Compound  System  Theory  Remark  Result
6-atom Mo nanocluster on adsorbate-free beta-Mo2N(001)  most stable 3D or vertical isomer  PBEsol  -  shortest Mo-Mo distance within the cluster 2.38 Å; shortest distance to a surface N atom 2.03 Å; net Bader charge on the cluster 0.48 e; net Hirshfeld spin moment on the cluster 0.0 μB; adhesion energy against the free cluster frozen in this shape (positive if bound) 17.67 eV
Mo_4 cluster on the clean Ta-terminated θ-TaN(0001) surface  energetically best arrangement flat on the substrate  PBEsol  -  shortest Mo-Mo distance within the cluster 2.38 Å; shortest distance to a surface Ta atom 2.58 Å; net Bader charge on the cluster -1.05 e; net Hirshfeld spin moment on the cluster 0.0 μB; adhesion energy against the free cluster frozen in this shape (positive if bound) 15.58 eV
a 4-atom Mo cluster on bare RuO2(110)  lowest flat-lying form  PBEsol  the slab's magnetism may be an artefact; the flat form isn't level  shortest Mo-Mo distance within the cluster 2.36 Å; shortest distance to a surface O atom 1.82 Å; net Bader charge on the cluster 4.08 e; net Hirshfeld spin moment on the cluster 0.0 μB; adhesion energy against the free cluster frozen in this shape (positive if bound) 17.87 eV
molybdenum cluster (n = 2) on a monolayer WSe2 support  most stable 3D or vertical isomer  r²SCAN+rVV10  -  shortest Mo-Mo distance within the cluster 2.02 Å; shortest distance to a surface Se atom 2.84 Å; net Bader charge on the cluster 0.32 e; net Hirshfeld spin moment on the cluster 0.6 μB; adhesion energy against the free cluster frozen in this shape (positive if bound) 0.98 eV
6-atom Mo cluster on the bare AlN(10-10) surface  energetically best arrangement flat on the substrate  r²SCAN+rVV10  the flat form isn't level  shortest Mo-Mo distance within the cluster 2.17 Å; shortest distance to a surface N atom 2.02 Å; net Bader charge on the cluster 0.47 e; net Hirshfeld spin moment on the cluster 0.9 μB; adhesion energy against the free cluster frozen in this shape (positive if bound) 11.41 eV
2-atom Mo cluster on chlorinated monoclinic HfO2(-111), with 2.3 terminal Cl and 6.9 bridging Cl per nm²  lowest-energy isomer located, incl. any surface reaction  r²SCAN+rVV10  may include a change of the surface itself; it reacts with the surface, and a lower structure may well be missing  shortest Mo-Mo distance within the cluster 2.20 Å; shortest distance to a surface O atom 2.21 Å; net Bader charge on the cluster 1.76 e; net Hirshfeld spin moment on the cluster 0.0 μB; adhesion energy against the free cluster frozen in this shape (positive if bound) 3.41 eV
Mo_3 cluster on α-cristobalite SiO2(101) (4.9 Si-H/nm²)  energetically best arrangement flat on the substrate  r²SCAN+rVV10  -  shortest Mo-Mo distance within the cluster 2.12 Å; shortest distance to a surface H atom 2.14 Å; net Bader charge on the cluster 0.19 e; net Hirshfeld spin moment on the cluster 1.9 μB; adhesion energy against the free cluster frozen in this shape (positive if bound) 0.92 eV
a 5-atom Mo cluster on Cu(100)  lowest flat-lying form  r²SCAN+rVV10  the program warned about an electronic state  shortest Mo-Mo distance within the cluster 2.25 Å; shortest distance to a surface Cu atom 2.56 Å; net Bader charge on the cluster 0.98 e; net Hirshfeld spin moment on the cluster 3.4 μB; adhesion energy against the free cluster frozen in this shape (positive if bound) 11.56 eV
a 4-atom Mo cluster on Ag(111)  lowest heaped or upright form  r²SCAN+rVV10  -  shortest Mo-Mo distance within the cluster 2.09 Å; shortest distance to a surface Ag atom 2.79 Å; net Bader charge on the cluster 0.85 e; net Hirshfeld spin moment on the cluster 0.0 μB; adhesion energy against the free cluster frozen in this shape (positive if bound) 5.55 eV
Mo_4 adsorbed on O-for-N substituted TiN(111) (the next N layer fully replaced by O)  energetically best arrangement flat on the substrate  r²SCAN+rVV10  an idealized termination  shortest Mo-Mo distance within the cluster 2.28 Å; shortest distance to a surface O atom 2.04 Å; net Bader charge on the cluster 2.06 e; net Hirshfeld spin moment on the cluster 0.9 μB; adhesion energy against the free cluster frozen in this shape (positive if bound) 5.88 eV
1T-HfS2-monolayer-supported Mo2 cluster  energetically best arrangement flat on the substrate  r²SCAN+rVV10  -  shortest Mo-Mo distance within the cluster 2.17 Å; shortest distance to a surface S atom 2.39 Å; net Bader charge on the cluster 1.08 e; net Hirshfeld spin moment on the cluster 0.0 μB; adhesion energy against the free cluster frozen in this shape (positive if bound) 3.17 eV
Mo_2/Cl:Si(100)-(2×1), each dimer atom singly Cl-capped  lowest-energy isomer located, incl. any surface reaction  r²SCAN+rVV10  may include a change of the surface itself; it reacts with the surface, and a lower structure may well be missing  shortest Mo-Mo distance within the cluster 2.27 Å; shortest distance to a surface Cl atom 2.26 Å; net Hirshfeld spin moment on the cluster 0.0 μB; adhesion energy against the free cluster frozen in this shape (positive if bound) 5.64 eV